Calculated properties

hexagonal BN, pair made of C substituting for B and a B vacancy defect, at the measured lattice, charge -1, spin 1/2, about Cs symmetry, nucleus: B with 3 N at 1.39 to 1.47 Å, 1.39 Å from the atom with the most spin; HSE06 hybrid DFT; ¹¹B nuclear quadrupole coupling eQV_zz/h: 3.63 MHz; nuclear quadrupole coupling asymmetry η: 0.37; Voronoi spin population of the atom: -0.004 electrons; s-projected spin magnetization within the atom's PAW sphere: -0.002 electrons; p-orbital spin population in the atom's PAW sphere: -0.008 electrons